Crystal, Case, Functional, Remark, "d_Sn-O (new bond, final state) [Å]"
"hydroxylated rutile SnO2(110), with 4.7 terminal OH and 4.7 bridging OH per nm²", "reaction O-H* + Sn(dmamp)2 → O-Sn(dmamp)* + Hdmamp (first ligand exchange; dmamp = 1-dimethylamino-2-methyl-2-propoxo), 1.29 nm² cell", r2SCAN+rVV10, sensitive to the slab's thickness, 2.05